DFT results

RbHg4P2Bi (R-3m, #166) was studied in PBEsol, where its formation energy from the elements equals 0.0 eV/atom.

Within PET-MAD-S 1.6 (machine-learned potential), LiSe (Immm) is found to have a formation energy from the elements of -1.0 eV/atom.

CaRhNiGe2 (I-4m2) was studied in SOGGA, where its formation energy from the elements equals -0.7 eV/atom.

P3O4Br (P4/mmm, #123) was studied in PBEsol+D3, where its formation energy from the elements equals -0.9 eV/atom.

Within LDA, Ca2PdO4 (Cmmm, #65) is found to have a formation energy from the elements of -2.3 eV/atom.

Within PBEsol, In4AlP3N2 (Cm) is found to have a formation energy from the elements of -0.2 eV/atom.

In4GaP2Sb3 (R3m, #160) was studied in r²SCAN, where its formation energy from the elements equals -0.2 eV/atom.

Within LDA, Na2Li2SnO4 (C2/m, #12) is found to have a formation energy from the elements of -2.1 eV/atom.

Cd2InPN4 (Pmn21) was studied in PET-OMat-S (machine-learned potential), where its formation energy from the elements equals -0.1 eV/atom.

Within r²SCAN, ScGe2NbO8 (I-4, #82) is found to have a formation energy from the elements of -2.5 eV/atom.

Within MS1, Zn3MoO6 (R-3, #148) (remark: doubtful: it includes the strain energy of another functional's geometry) is found to have a formation energy from the elements of -1.5 eV/atom.

ScPt2Ga4 (R-3m) was studied in rVV10, where its formation energy from the elements equals -0.7 eV/atom.

AgLaYAl (F-43m) was studied in HSE06, where its formation energy from the elements equals -0.4 eV/atom.

Within r²SCAN, BaSrCaAs2 (Cmc21, #36) is found to have a formation energy from the elements of -1.4 eV/atom.

SrScPd2Al (I-4m2, #119) was studied in r²SCAN, where its formation energy from the elements equals -0.7 eV/atom.

CsNaMoCl6 (P312) was studied in PBEsol, where its formation energy from the elements equals -1.4 eV/atom.